Simulation summary

Calculations on Li on Ca's site in Ca6Sb2AsP (P21/c) (site 4e at 0.37 0.05 0.25) with DD-RSH-CAM (remark: further charges may be stable) yield a transition level above valence band (0/-1) of 0.31 eV and a transition level below conduction band (0/-1) of 1.57 eV.
With HSE06, we obtain for F on O's site in anatase TiO2 (I41/amd) (remark: further charges may be stable) a transition level above valence band (+1/0) of 3.67 eV.
Calculations on the N_i defect in Al7BN8 (Cm, no. 8) with r²SCAN with HSE06 band edges (remark: further charges may be stable) yield a transition level above valence band (+3/+2) of 0.74 eV.
With r²SCAN with HSE06 band edges, we obtain for interstitial O in CuNbO3 (C2/m) a transition level above valence band (-1/-2) of 1.05 eV and a transition level below conduction band (-1/-2) of 1.16 eV.
With r²SCAN with HSE06 band edges, we obtain for interstitial O in Na2Ta4O11 (R-3c) (remark: further charges may be stable) a transition level above valence band (+3/+2) of 0.71 eV.
With r²SCAN+rVV10 with HSE06 band edges, we obtain for the Ge_As defect in As2TeSe2 (C2/m, no. 12) (site 4i at 0.3 0 0.86) a transition level above valence band (+1/0) of 0.30 eV, a transition level below conduction band (+1/0) of 0.70 eV, a transition level above valence band (0/-1) of 0.39 eV and a transition level below conduction band (0/-1) of 0.61 eV.
Calculations on interstitial Ge in ilmenite-type MgGeO3 (R-3) with HSE06 (remark: further charges may be stable) yield a transition level above valence band (+4/+2) of 3.28 eV, a transition level below conduction band (+4/+2) of 2.66 eV, a transition level above valence band (+2/0) of 4.63 eV and a transition level below conduction band (+2/0) of 1.31 eV.
With HSE06, we obtain for Zn vacancy in Ag2ZnSiS4 (Pmn21) a transition level above valence band (0/-1) of 0.64 eV and a transition level below conduction band (0/-1) of 1.90 eV.